Computed values

Q: What does PBEsol on HSE06 geometries give for an O–O defect pair (O$_{i}$–O$_{i}$) in α-aluminum oxide (charge -1, spin 1/2, about C1 symmetry, nucleus: Al with 6 O at 1.84 to 2.04 Å, 1.85 Å from the atom with the most spin) (remark: this charge is never the stable one; the isotropic part lacks core polarization)?
A: The isotropic component of the aluminum-27 hyperfine interaction is -22.2 MHz and the b(²⁷Al) = (A$_∥$ − A$_{iso}$)/2 is -1.00 MHz.